DFT results

formula & space group & case & method & remark & result \\
\hline
(10$\bar{1}$0) AgAlZr surface & P$\bar{6}$2m, No. 189 & film 11.7 angstroms in thickness & r2SCAN+SOC & doubtful: it includes the strain energy of another functional's geometry & surface formation energy 1.87 J m-2 \\
Ag$_6$AsPSe$_8$ & Pm, No. 6 & - & SCAN & doubtful: it includes the strain energy of another functional's geometry & formation energy per atom -0.10 eV per atom \\
Ba$_5$GaSi$_2$ & Fmmm, No. 69 & - & GGA-PBEsol & - & density of states within about 0.4 eV of the Fermi energy 0.905 states/eV per atom \\
CoCu5Sn6 & R-3 & Li substituting for Cu (site 1 of 3), 1 in 20 & r2SCAN meta-GGA & - & unit-cell parameter a 7.080 Å; c 15.16 Å; mean dopant-site bond length (CN = 8) 2.686 Å; relative change in volume per atom 0.395 % \\
(100) BaIrRhSi$_2$ surface & I$\bar{4}$m2, No. 119 & film 6.1 angstroms in thickness & GGA-PBEsol & - & surface formation energy 1.51 J m-2 \\
(0001) C$_3$CoN$_3$Sr$_3$ surface & P6$_3$/m, No. 176 & film 8.0 angstroms in thickness & HSE06 hybrid DFT & - & calculated electronic band gap 0.62 eV \\
MgCdSSe & Pmc21 & - & r2SCAN meta-GGA & - & modulus of rigidity (Hill average) 17.21 GPa; VRH-averaged elastic modulus E 46.82 GPa; ν$_{VRH}$ 0.360; polycrystalline longitudinal sound velocity 4.434 km/s; transverse elastic wave velocity in the polycrystal 2.073 km/s; Debye temperature derived from elastic moduli 235.5 K \\
(11$\bar{2}$0) ordered Mg$_{0.2}$Cd$_{0.8}$Te surface & R3m, No. 160 & film 6.9 angstroms in thickness & HSE06 hybrid DFT & - & mean nearest-neighbour distance 2.778 Å; slab thickness d between the centres of the outermost atoms 4.996 Å; shortest interatomic contact 2.733 Å \\
Nb$_{10}$Sn$_7$ & P$\bar{3}$1m, No. 162 & neutral O interstitial defect, 34-atom host supercell & HSE06 hybrid DFT & - & density of states within about 0.4 eV of the Fermi energy 0.490 states/eV per atom \\
(11$\bar{2}$0) AgC$_2$Nb$_4$Sn surface & P$\bar{6}$m2, No. 187 & film 7.9 angstroms in thickness & GGA-PBEsol & - & density of states within about 0.2 eV of the Fermi energy 0.658 states/eV per atom \\
Ac4Cd4AsP3O4 & I4mm & - & rSCAN & doubtful: it includes the strain energy of another functional's geometry & mixing enthalpy with respect to P4/nmm AcCdPO and P4/nmm AcCdAsO 1.020 meV per atom \\
ordered ZrPdCuGa$_{0.5}$Al$_{0.5}$ & P$\bar{4}$m2, No. 115 & - & WC & - & density of states within about 0.4 eV of the Fermi energy 0.412 states/eV per atom \\